With r2SCAN+rVV10, we obtain for Ca3Ag2Sn2As4 (P-3m1) (-0.5% biaxial strain in the (0001) plane) a density of states within about 0.4 eV of the Fermi energy of 0.134 states/eV per atom, a strain energy per atom of 0.651 meV per atom and a mean in-plane normal stress in the tension-positive convention of -0.759 GPa.
With SCAN+rVV10, we obtain for BaSb$_4$O$_6$ (No. 123) a density of states within about 0.4 eV of the Fermi energy of 0.126 states/eV per atom.